bare Ru(0001) versus methylated amorphous SiO2 (SiOCH model) with 2.8 Si-CH3 per nm² and 1.4 OH per nm², initial uptake of (ethylcyclopentadienyl)(pyrrolyl)ruthenium after the inhibitor (dimethylamino)trimethylsilane (100 Pa; a full layer wherever it stays), precursor partial pressure 10 Pa / transition-state theory on rev-vdW-DF2//r2SCAN+rVV10 (no better than guessing on published processes) (remark: this method missed its lab check on sticking probabilities; first steps on ideal surfaces, not a film's selectivity; one patch of a glass that a learned potential made; the limits are for a further step that takes 1 s or no time; the slab may have a lower form; this approach missed its lab check on selectivity; uptake on Ru(0001) is rough; uptake on SiOCH is rough) / lower bound on the orders of magnitude by which uptake is faster on Ru(0001) than on SiOCH at 150 °C: 10.3 / lower bound on the orders of magnitude by which uptake is faster on Ru(0001) than on SiOCH at 250 °C: 7.3 / lower bound on the orders of magnitude by which uptake is faster on Ru(0001) than on SiOCH at 350 °C: 5.3 / upper limit of log10 of the uptake rate on Ru(0001) over that on SiOCH at 150 °C: 13.9 / upper limit of log10 of the uptake rate on Ru(0001) over that on SiOCH at 250 °C: 10.2 / upper limit of log10 of the uptake rate on Ru(0001) over that on SiOCH at 350 °C: 7.8